Simulation summary

Compound  Case  Method  Remark  Result
adsorbed CH<sub>3</sub>CH<sub>2</sub>CHC on Al/Sc-terminated Al<sub>3</sub>Sc(111)  -  rev-vdW-DF2  this method missed its lab check  formation energy (against CH4(g) and H2(g)) 3.24 eV
CCHC(C)O adsorbed on Ru(10-11)  -  r2SCAN+rVV10//rev-vdW-DF2  the same calculation in rev-vdW-DF2 missed its lab check  formation energy (against CH4(g), H2O(g) and H2(g)) 4.42 eV
Mo(cyclo[CCHCHCHCH]) adsorbed on Si-terminated hexagonal MoSi2(10-11)  -  r2SCAN+rVV10//rev-vdW-DF2  the same calculation in rev-vdW-DF2 missed its lab check  formation energy (against Mo(s), CH4(g) and H2(g)) 5.17 eV
SiFI adspecies on the Si termination of tetragonal WSi<sub>2</sub>(112)  -  r2SCAN+rVV10//rev-vdW-DF2  the same calculation in rev-vdW-DF2 missed its lab check  formation energy (against HF(g), SiH4(g), HI(g) and H2(g)) -2.88 eV
N-vacancy defect near the interface of pseudomorphically strained Al<sub>0.5</sub>Ga<sub>0.5</sub>N on GaN(0001)  6.2 Å into the GaN from interface 2, the N face, (000-1), of GaN against Al0.5Ga0.5N, at a site bonded to 4 Ga, Fermi level at the VBM of GaN, against N2 molecules  DFT-HSE06  one site in one model; not checked against measurements  formation energy (charge +3) 0.17 eV; formation energy (charge +2) 0.67 eV; formation energy (charge +1) 1.07 eV; formation energy (charge 0) 4.19 eV; formation energy (charge -1) 7.37 eV
cyclo[CCHCH<sub>2</sub>CHCHCHCHCH](ads) on Cu(111)  -  optB88-vdW//rev-vdW-DF2  the same calculation in rev-vdW-DF2 missed its lab check  formation energy (against CH4(g) and H2(g)) 9.69 eV
substitutional F at the O site in a-InGaZnO with In:Ga:Zn = 2:1:1  O site originally coordinated by two Ga (1.86, 1.88 Å), Zn (2.10 Å) and In (2.14 Å), E<sub>F</sub> at the CBM, referenced to ½F<sub>2</sub> and ½O<sub>2</sub>  DFT-HSE06  a learned potential made the glass; not checked against measurements; one site in one model; in a larger cell the conduction band may take its electrons; includes a lasting rearrangement of the glass  formation energy (charge -1) 2.91 eV
interstitial O<sub>2</sub> in a-InGaZnO<sub>4</sub> (cooling rate 3 K/ps)  next to a void, where at charge 0 it settles as triplet-state O<sub>2</sub>, both O atoms lacking metal bonds, Fermi level at the bottom of the conduction band, O<sub>2</sub> gas as the reference state  DD-PBE0  a learned potential made the glass; not checked against measurements, and a related check on crystals missed; without dispersion; one site in one model  formation energy (charge 0) 1.19 eV; formation energy (charge -1) 0.40 eV; formation energy (charge -2) -0.75 eV
SiI<sub>2</sub>N(CH<sub>3</sub>)<sub>2</sub> adsorbate on the Si termination of TiSi(210) (axis convention b < c < a)  -  rev-vdW-DF2  this method missed its lab check; some starts fell apart, so it may be short-lived  formation energy (against CH4(g), NH3(g), SiH4(g), HI(g) and H2(g)) -2.21 eV
SiI adsorbed on Si-terminated IrSi(011) (axes b < a < c)  -  optB88-vdW//rev-vdW-DF2  the same calculation in rev-vdW-DF2 missed its lab check; an adsorbate has partly split; some starts fell apart, so it may be short-lived  formation energy (against SiH4(g), HI(g) and H2(g)) -1.93 eV
SiBr<sub>2</sub>Cl on (131)-oriented C54 TiSi<sub>2</sub> with a mixed Si/Ti terminating layer (crystal axes chosen so that a < b < c)  -  r2SCAN+rVV10//rev-vdW-DF2  the same calculation in rev-vdW-DF2 missed its lab check  formation energy (against HCl(g), SiH4(g), HBr(g) and H2(g)) -4.71 eV
cyclo[CH(Si)CHCHCHCH] adsorbed on Si-terminated NbSi2(10-12)  -  r2SCAN+rVV10//rev-vdW-DF2  the same calculation in rev-vdW-DF2 missed its lab check  formation energy (against SiH4(g), CH4(g) and H2(g)) 5.31 eV
cyclic CH<sub>2</sub>CH<sub>2</sub>CHCHCH adsorbed on Al-terminated RuAl(100)  -  RPBE//rev-vdW-DF2  the same calculation in rev-vdW-DF2 missed its lab check  formation energy (against CH4(g) and H2(g)) 5.60 eV
substitutional F on the O site in amorphous In-Zn-O (In:Zn = 1:3)  O site with bond lengths of 1.92, 2.15 Å (O–Zn) and 2.17, 2.43 Å (O–In) before defect formation, ε<sub>F</sub> at the CBM, μ = ½E(F<sub>2</sub>) and ½E(O<sub>2</sub>)  HISS  a learned potential made the glass; not checked against measurements; one site in one model  formation energy (charge +1) -1.01 eV
Ta(NH<sub>2</sub>)(ads) on nitrogen-terminated ε-TaN(10-11)  -  rev-vdW-DF2  this method missed its lab check  formation energy (against Ta(s), NH3(g) and H2(g)) -0.56 eV
C2 adsorbed on Rh(211)  -  rev-vdW-DF2  this method missed its lab check  formation energy (against CH4(g) and H2(g)) 2.44 eV
hydrogen interstitial close to the amorphous HfO<sub>2</sub>/amorphous SiO<sub>2</sub> interface  site in a-SiO<sub>2</sub> at 0.7 Å from interface no. 2, bound to 1 O in the +1 state and to 1 Hf in the -1 state, Fermi energy at the a-HfO<sub>2</sub> valence band edge, vs. H<sub>2</sub> molecules  DFT-r2SCAN  one site in one model; its depth differs with its charge; not checked against measurements  formation energy (charge +1) -2.32 eV; formation energy (charge -1) 3.53 eV
MoHCp(CO) adsorbed on Mo(110)  -  RPBE//rev-vdW-DF2  the same calculation in rev-vdW-DF2 missed its lab check  formation energy (against Mo(s), CH4(g), H2O(g) and H2(g)) 6.05 eV
OCCHCO on Co(0001)  -  r2SCAN+rVV10//rev-vdW-DF2  the same calculation in rev-vdW-DF2 missed its lab check  formation energy (against H2O(g), CH4(g) and H2(g)) 4.95 eV
Mo(cyclo[CCHCHCHCH])Cp adsorbed on Mo/N-terminated β-Mo2N(001)  -  rev-vdW-DF2  this method missed its lab check  formation energy (against Mo(s), CH4(g) and H2(g)) 8.86 eV
O at an interstitial site in amorphous In-Ga oxide (In:Ga = 2:1 at. ratio)  site of a peroxide dumbbell at defect charge 0, one O lying 1.98 Å from Ga and 2.26 Å from In, its partner 2.22 and 2.24 Å from two In atoms, Fermi level at E<sub>C</sub>, half of one O<sub>2</sub> molecule as reference  DD-PBE0  a learned potential made the glass; not checked against measurements, and a related check on crystals missed; one site in one model  formation energy (charge 0) 0.95 eV; formation energy (charge -2) -1.22 eV
adsorbed CH<sub>3</sub>CH<sub>2</sub>C on N/Ti-terminated TiN(100)  -  r2SCAN+rVV10//rev-vdW-DF2  the same calculation in rev-vdW-DF2 missed its lab check  formation energy (against CH4(g) and H2(g)) 3.67 eV
dmap adsorbed on Al-terminated θ-CuAl2(001) precovered with 2.7 dmap per nm²  1.83 nm² cell, dmap: 1-dimethylamino-2-propoxide  RPBE//rev-vdW-DF2  the same calculation in rev-vdW-DF2 missed its lab check on clean surfaces; the surface itself rearranges; the layer rearranges into a higher form than its reference, and a lower one may exist; the search may have missed a lower arrangement of the layer  formation energy (against CH4(g), H2O(g), NH3(g) and H2(g)) 7.07 eV
Cl_O in a-Ga<sub>2</sub>O<sub>3</sub>  O site, originally CN = 3 with r(O–Ga) = 1.79, 1.86, 1.98 Å, E<sub>C</sub> − E<sub>F</sub> = 0, w.r.t. ½Cl<sub>2</sub> and ½O<sub>2</sub>  HISS  a learned potential made the glass; not checked against measurements; one site in one model  formation energy (charge +1) 3.90 eV
cyclo[C(CH<sub>2</sub>CH<sub>3</sub>)CH<sub>2</sub>CH<sub>2</sub>CH<sub>2</sub>CH<sub>2</sub>](ads) on Ni(111)  -  r2SCAN+rVV10//rev-vdW-DF2  the same calculation in rev-vdW-DF2 missed its lab check; some starts fell apart, so it may be short-lived  formation energy (against CH4(g) and H2(g)) 5.48 eV
cyclo[CH(SiCl)CHCHCHCH]/PtSi(011), Si-terminated (axes b < a < c)  -  rev-vdW-DF2  this method missed its lab check  formation energy (against HCl(g), SiH4(g), CH4(g) and H2(g)) 3.17 eV
Zn(C<sub>2</sub>H<sub>5</sub>)<sub>2</sub>F on W(110)  -  optB88-vdW//rev-vdW-DF2  the same calculation in rev-vdW-DF2 missed its lab check; an adsorbate has partly split; some starts fell apart, so it may be short-lived  formation energy (against Zn(s), CH4(g), HF(g) and H2(g)) 0.82 eV
SiIOC(CH3)(CHC(CH3)(O)) adsorbed on Ni/Si-terminated NiSi(111)  -  RPBE//rev-vdW-DF2  the same calculation in rev-vdW-DF2 missed its lab check  formation energy (against CH4(g), H2O(g), SiH4(g), HI(g) and H2(g)) 4.69 eV
SiIN(C(CH3)(NCH(CH3)2))(CH(CH3)2) adsorbed on Ni-terminated δ-Ni2Si(100) (axes b < a < c)  -  optB88-vdW//rev-vdW-DF2  the same calculation in rev-vdW-DF2 missed its lab check  formation energy (against CH4(g), NH3(g), SiH4(g), HI(g) and H2(g)) 2.74 eV
cyclo[C(CH2CH3)CH2CH2CHCH] adsorbed on Ir(111)  -  RPBE//rev-vdW-DF2  the same calculation in rev-vdW-DF2 missed its lab check  formation energy (against CH4(g) and H2(g)) 7.33 eV
CH adsorbed on Si-terminated MnP-type RhSi(011) (axes b < a < c)  -  RPBE//rev-vdW-DF2  the same calculation in rev-vdW-DF2 missed its lab check  formation energy (against CH4(g) and H2(g)) 2.29 eV
Ru-site vacancy in a-Ru<sub>80</sub>P<sub>20</sub>  site-averaged  DFT-r2SCAN  not checked against measurements; a learned potential made the glass; sites were chosen for an easy hop of the host's atom  formation energy (against bulk Ru) 1.44 eV